At the r2SCAN+rVV10 level, Rb7NbAs4 (space group Pmn21) shows a field gradient Vzz (Nb) of 1.30 ×10²¹ V/m², a field gradient's asymmetry (Nb) of 0.58, a quadrupole coupling size (Nb) of 10.0 MHz and a highest NQR line (Nb) of 1.63 MHz.
At the DFT-r2SCAN level, Ru2ZrGa (space group P4/mmm) shows a states at the Fermi level of 0.47 per eV per atom.
According to DFT-r2SCAN, ScZrRuGa (space group P4mm) has a formation energy of -0.7 eV/atom.
According to r2SCAN + SOC, C16H14N4O4 (space group P-1) has a valence spin splitting of 0.00 meV, a valence spin splitting coefficient α of 0.00 eV Å, a conduction spin splitting of 0.00 meV and a conduction spin splitting coefficient α of 0.00 eV Å.
According to r2SCAN+rVV10, Cu(NH3)2Br (space group C2/c) has an energy above hull of 21 meV/atom, a cohesive energy of 3.36 eV/atom and a density of 2.71 g/cm³.
At the r2SCAN+rVV10 level, ordered Cs0.75Li0.25I (space group Cmcm) shows a formation energy of -1.7 eV/atom.
At the DFT-r2SCAN level, La4MgSi3O13 (space group P63) shows a mean electron effective mass of 1.00 m_e.
According to DFT-r2SCAN, La3Au3Si2 (space group Cmcm) has a unscreened plasma energy of free electrons of 2.16 eV, a least unscreened plasma energy over polarisations of 1.65 eV, a lowest plasmon of 12.71 eV, a sunlight absorbed by an opaque piece of 48 %, a daylight through a 10 nm film of 28 % and a width of hyperbolic range of 0.00 eV.
According to DFT-r2SCAN, Zr2Cr4Ni3C3 (space group C2/c) has an electrons per atom (filled shells, Zr 4d) of 3.0, a band centre from the Fermi level (filled shells, Zr 4d) of -3.06 eV, an electrons per atom (filled shells, Cr 3d) of 5.1, a band centre from the Fermi level (filled shells, Cr 3d) of -2.55 eV, an electrons per atom (filled shells, Ni 3d) of 8.8 and a band centre from the Fermi level (filled shells, Ni 3d) of -2.10 eV.
According to DFT-r2SCAN, AgPt2S3 (space group P-3m1) has an electron density of states mass of 1.1 m_e, an effective density of conduction states at 300 K of 3.1e+19 per cm³, a distance to the next conduction band of 1.15 eV, a hole mass of 0.77 m_e, a hole density of states mass of 1.9 m_e and an effective density of valence states at 300 K of 6.4e+19 per cm³.
At the r2SCAN shifted to the HSE06 gap level, Rb2Sr2NpO6 (space group C2/m) shows a refractive index at 589 nm (perpendicular to the ab plane) of 1.73, a refractive index at 589 nm (along a) of 1.79 and a refractive index at 589 nm (along b) of 1.81.
At the DFT-r2SCAN level, Sc2Ni6P5 (space group I4/mmm) shows an electrons per atom (filled shells, Sc 3d) of 2.0, a band centre from the Fermi level (filled shells, Sc 3d) of -2.96 eV, an electrons per atom (filled shells, Ni 3d) of 8.9, a band centre from the Fermi level (filled shells, Ni 3d) of -2.65 eV, an electrons per atom (filled shells, P 3p) of 3.8 and a band centre from the Fermi level (filled shells, P 3p) of -5.70 eV.